DFT results

When Zr5C2N3 (space group R-3m) is calculated with DFT (LDA), the N(E) within ~0.4 eV of EF is 0.261 states/eV per atom.